DFT results

compound & symmetry & functional & DOS(E$_{F}$) (with SOC) [per eV per atom] \\
\hline
ZrAu$_{4}$Zn$_{3}$ & R$\bar{3}$m & r²SCAN & 0.41 \\
Ca$_{2}$Au$_{3}$ZnAl$_{4}$ & P$\bar{4}$m2 & r²SCAN & 0.40 \\
SrMg$_{2}$Cu$_{2}$Sn$_{2}$ & R$\bar{3}$m & r²SCAN & 0.23 \\
NaYbMnS$_{3}$ & P2$_{1}$/m & r²SCAN & 0.88 \\